| compound | system | theory | ZPE correction to the reaction energy, separated reactants → product [eV] |
|---|---|---|---|
| 2×1-reconstructed Si(001) with rebonded SB steps, otherwise H-terminated | reaction C2H4(g) → C2H4* (addition to dangling bonds; one C atom bonds to each site) at two neighbouring rebonded atoms at a step's foot (bare Si and bare Si), A = 4.73 nm² per surface cell | r2SCAN+rVV10 | 0.11 |